Simulation summary

Formula & Symmetry & Method & Result \\
\hline
MgNiSn & F-43m & r²SCAN, from the optical spectrum & plasma energy of the free electrons 7.04 eV \\
DyNaO$_{6}$Ti$_{2}$ & P2$_{1}$/m & r²SCAN & electronic permittivity 5.53; lowest optical vibration at Γ 72 cm⁻¹; highest vibration at Γ, with the longitudinal shift 867 cm⁻¹; mean frequency of the polar vibrations 125 cm⁻¹ \\
CuNi$_{3}$O$_{4}$ & I4/mmm & r²SCAN & magnetic moment 0.0 μB per atom \\
CoH$_{5}$Rb$_{2}$ & P4/mmm & HSE06 & calculated band gap 3.1 eV \\